Simulation summary

Compound; Space group; Theory; Remark; Mixing energy relative to Ru and Pt in the P63/mmc structure [meV per atom]
RuPt3; Imm2; DFT-r2SCAN; doubtful: it includes the strain energy of another functional's geometry; 63.66